[PET-MAD (a learned potential)] O hopping along Si²⁺-NH(for O)-Si⁴⁺ at a Si(001)/SiO2 interface, model B (across 20: Si-O-Si 149°) at +6.0% strain with charge +1: formation energy relative to the atom in crystalline Si and a host with the same charge = 2.63 eV, migration barrier = 1.35 eV
[HSE06] B hop via Si2+–O–Si4+ (Si(001)/SiO2 interface, model A, crossing 27, θ(Si–O–Si) = 161°, q = +1): formation energy relative to the atom in crystalline Si and a host with the same charge = 1.31 eV, migration barrier = 2.02 eV
[PET-MAD (a learned potential)] O hopping along O-Si⁴⁺-O in amorphous SiO2, model E (around 39: Si-O-Si 123° and 118°) with charge -1: formation energy relative to the atom in crystalline Si and a host with the same charge = 3.97 eV, energy change in the hop = 0.911 eV
[PET-MAD (a learned potential)] O–Si(IV)–O jump of calcium around site 5 in model A of amorphous SiO2 (net charge +2, ∠Si–O–Si = 119° and 156°): formation energy relative to the atom in crystalline Si and a host with the same charge = -1.78 eV, energy change in the hop = -2.99 eV